Calculated properties

With DFT-r2SCAN, we obtain for tetragonal Pt₉Cu₂Zn [P4/mmm] a Fermi-level DOS projected onto Pt 5d orbitals (per eV per Pt atom) of 0.80, a Fermi-level DOS projected onto Cu 3d orbitals (per eV per Cu atom) of 0.25 and a Fermi-level DOS projected onto Zn 3d orbitals (per eV per Zn atom) of 0.007. With DFT-r2SCAN, we obtain for orthorhombic Ca₄GaSnN₂ [Amm2] a Fermi-level DOS projected onto Ca 3d orbitals (per eV per Ca atom) of 0.080, a Fermi-level DOS projected onto Ga 4s orbitals (per eV per Ga atom) of 0.064, a Fermi-level DOS projected onto Ga 4p orbitals (per eV per Ga atom) of 0.37, a Fermi-level DOS projected onto Sn 5s orbitals (per eV per Sn atom) of 0.027, a Fermi-level DOS projected onto Sn 5p orbitals (per eV per Sn atom) of 0.51 and a Fermi-level DOS projected onto N 2p orbitals (per eV per N atom) of 0.12.